DFT results

Q: What does r²SCAN give for La3Ir2PtGa3 (P-62m, No. 189)?
A: The mass density is 10.56 g/cm^3, the ΔE vs. competing phases is 37 meV per atom, the E_coh is 5.38 eV atom⁻¹ and the density of states at the Fermi level is 0.68 per eV per atom.

Q: What does derived from G₀W₀@HSE06 give for NaBaSeF (P4/nmm, No. 129) (start: HSE06)?
A: The band gap increase from HSE06 to G0W0 is 1.26 eV.

Task: estimate the r²SCAN+rVV10 result for Hf2(CN2)N2 (P-3m1).
Answer: shear elastic modulus 26 GPa and Young's modulus 75 GPa

Task: estimate the r²SCAN+rVV10 result for KCuF4 (Pnma).
Answer: average volume per atom 14 Å3/atom